Simulation summary

With optB88-vdW//rev-vdW-DF2, we obtain for atomic H adsorbed on Al-terminated RuAl(100) precovered with 1.9 PF3 per nm² (1.07 nm² cell) (remark: the same calculation in rev-vdW-DF2 missed its lab check on clean surfaces) a formation energy referenced to gas-phase H2 of -0.25 eV and a coverage-induced change in adsorption energy from the clean surface (positive if weaker) of 0.00 eV.
With DD-PBE0, we obtain for interstitial O in non-crystalline Ga-Zn oxide of metal ratio Ga:Zn = 5:1 (where the defect of charge 0 is a peroxide species, each O coordinated to Ga and Zn, the first at 1.98 and 2.02 Å, the second at 1.89 and 2.06 Å, respectively) (remark: a learned potential made the glass; not checked against measurements, and a related check on crystals missed; a single hole may be bound too weakly; one site in one model; includes a lasting rearrangement of the glass) a (0/1-) thermodynamic transition level below the conduction band edge of 1.66 eV and a (0/1-) thermodynamic transition level above the valence band edge of 3.05 eV.
With r²SCAN on r²SCAN+rVV10 geometries, we obtain for a C atom (in C4H13N2Si; bonded to 3 H and N; one of 4 alike) of the adsorbed product of the step O-H* + SiH(NMe2)3 → O-SiH(NMe2)2* + HNMe2 on hydroxylated monoclinic HfO2(-111), with 2.3 terminal OH, 2.3 bridging OH and 2.3 H2O per nm² (coverage 0.76 per nm²) (remark: the product may have lower forms) a Bader atomic charge q(C) in the electronic ground state of 0.27 e, a Bader charge on core-ionised C, counting the hole's positive charge of -0.81 e, a gain in QTAIM electron population of the adsorbate due to the core hole (exaggerates the charge transfer) of 0.14 and an initial-state ΔBE(C 1s) range across like atoms (max − min) of 0.56 eV.
With BEEF-vdW on rev-vdW-DF2 geometries, we obtain for an ordered monolayer of the phosphonic acid C2H7O3P (R-PO(OH)2 → RPO3H* + H*, R = ethyl, H* on a surface anion) on clean wz-ZnO(10-10) surface (3.98 × 10¹⁴ molecules/cm², 2 per cell) (remark: not checked against measurements; a proton has passed between the heads, so the equation gives their average form) a SAM formation energy per molecule vs the unfunctionalized surface and gas-phase precursor (negative if exothermic) of -2.63 eV.
With harmonic transition-state theory on rev-vdW-DF2, we obtain for the reaction Co(Me-amd)* + H* → Co* + HMe-amd* on Co/Si-terminated CoSi2(110) (HMe-amd: N,N'-dimethylacetamidine, Me-amd: N,N'-dimethylacetamidinate) (remark: this method missed its lab check on barriers) a log10 of the site-normalized forward rate constant in s⁻¹ at unit coverages, 200 °C of 2.5, a log10 of the site-normalized forward rate constant in s⁻¹ at unit coverages, 300 °C of 4.3, a log10 of the site-normalized forward rate constant in s⁻¹ at unit coverages, 400 °C of 5.7 and a log10 of the reverse rate coefficient in s⁻¹ per surface site at 300 °C, for unit coverages of the reacting species of 4.1.
With r²SCAN+rVV10, we obtain for the band of the rock of CH2 bonded to C and Zn (one mode per cell) at the reacting site before the step ZnEt* → Zn* + Et* (earlier: ZnEt2 dissociates at its bond to Et) on Ru(0001) (clean) (1.0 nm² supercell) a relative contribution of the named vibration to the band of 74 %.
Calculations on the reaction CH3CH2OH* → CH3CH2O* + H* on Mo(110) precovered with 2.3 (Cp) per nm² (1.75 nm² cell) with optB88-vdW//rev-vdW-DF2 (remark: the same calculation in rev-vdW-DF2 missed its lab check on clean surfaces' barriers; the clean surface's cell may differ in width) yield a ΔEa,app (covered − clean), with gas-phase reference states of 0.17 eV.
Calculations on Si substituting for As adjacent to interstitial Li in zincblende gallium arsenide (space group #216) (charge 0, atom: Si with 4 Ga at 2.38 to 2.42 Å and 1 Li at 2.46 Å, part of the defect) with r²SCAN ΔSCF (remark: such values missed their lab check; one k-point can split like atoms by about 0.3 eV; the frozen core may make Si's shifts 10 to 20% too large) yield a Si 2p XPS chemical shift vs. Si on the Ga site (q = +1) of -2.59 eV, an initial-state contribution to the Si 2p core-level shift relative to substitutional Si on the Ga site in charge state +1 of -2.53 eV and a Si 2p XPS shift due to final-state effects (referenced to silicon substituting for gallium in the +1 charge state) of -0.06 eV.
Calculations on Be substituting for Si in quartz (silica) (space group #154) (charge -1, spin 1/2, about C1 symmetry, nucleus: Si with 4 O at 1.61 Å, 4.25 Å from the atom with the most spin) with r²SCAN on HSE06 geometries (remark: the isotropic part lacks core polarization) yield a Fermi-contact hyperfine coupling a for silicon-29 of -2.46 MHz and an A_dip(²⁹Si) (A∥ = A_iso + 2A_dip) of -0.40 MHz.
With PBEsol on HSE06 geometries, we obtain for Al on Zr's site next to F on O's site in HfZrO4 (space group Pc) (polar orthorhombic phase, Hf and Zr in alternate (001) planes, charge +1, spin 1/2, on the O site with 2 Hf and 1 Zr at a mean 2.11 Å, about C1 symmetry, nucleus: Hf with 7 O at 2.02 to 2.30 Å, 2.3 Å from the atom with the most spin) (remark: a lower, rearranged state exists; the isotropic part lacks core polarization) an A_iso(¹⁷⁷Hf) of -7.37 MHz and an axial part (A∥ − A_iso)/2 of the ¹⁷⁷Hf hyperfine tensor of -0.15 MHz.
Calculations on polar orthorhombic (Pca21) HfO2 with Tb on 6.25% of the cation sites and compensating vacancies on 1.56% of the O sites (fully relaxed, one Hf30Tb2O63 special quasirandom structure (SQS), single-domain, x_1 along the long axis and x_3 along P, with P referenced to fluorite) with r²SCAN+rVV10 (remark: not checked against measurements) yield a d33 of -2.3 pm/V, a d31 of -2.1 pm/V, a d32 of -2.1 pm/V, a d15 of -2.3 pm/V, a d24 of 6.6 pm/V and a piezoelectric strain coefficient d33,f of a laterally clamped film, along c of -3.63 pm/V.
Calculations on interstitial B in wurtzite indium nitride with r²SCAN with HSE06 band edges + a hydrogenic model with r²SCAN's band mass (remark: an unsure finite-size correction; a lower state may be missing; this method missed its lab check) yield a (2+/1+) thermodynamic transition level below the conduction band edge of 0.02 eV and a (1+/0) thermodynamic transition level below the conduction band edge of 0.01 eV.
Calculations on the gas-phase abstraction Ti(CH3)2Cp2 + O → Ti(CH2)(CH3)Cp2 + OH with transition-state theory with Eckart tunneling on ωB97M-V//ωB97X-D3(BJ) (remark: not checked against measurements) yield a log10 rate constant (cm3 molecule-1 s-1, 100 °C, high-P limit) of -11.7, a log10 rate constant (cm3 molecule-1 s-1, 200 °C, high-P limit) of -11.8, a log10 rate constant (cm3 molecule-1 s-1, 300 °C, high-P limit) of -11.8 and a log10 rate constant (cm3 molecule-1 s-1, 400 °C, high-P limit) of -11.8.
Calculations on interstitial Mn in hexagonal lanthanum oxide (space group #164) with r2SCAN meta-GGA (remark: a lower state may be missing) yield a N_unpaired (q = +5) of 4, a N_unpaired (q = +4) of 3, a N_unpaired (q = +3) of 4, a N_unpaired (q = +2) of 5, a N_unpaired (q = +1) of 4 and a N_unpaired (q = -1) of 2.
Calculations on the gas-phase dissociative electron attachment e⁻ + NbCl4(OtBu) → NbCl3(OtBu)⁻ + Cl with PBE0-D3(BJ)//ωB97X-D3(BJ) (remark: not checked against measurements) yield a thermodynamic energy threshold E_thr at 0 K of 1.43 eV.
Calculations on an In atom (bonded to 6 O; to 5 O without the defect; 3.53 Å from the defect) at an O vacancy (charge 0; the missing O was bonded to 3 In and 1 Zn; nearest metals In at 1.8 Å, In at 2.0 Å, Zn at 2.5 Å, In at 2.7 Å and In at 3.5 Å) in indium zinc oxide (amorphous, 1 In per 3 Zn) with r2SCAN meta-GGA (remark: such values missed their lab check, which had only other elements; a learned potential made the glass; it may ionize in a larger cell) yield a ¹¹⁵In NQCC (C_Q) of -215 MHz and an asymmetry ηQ of the quadrupole coupling tensor of 0.66.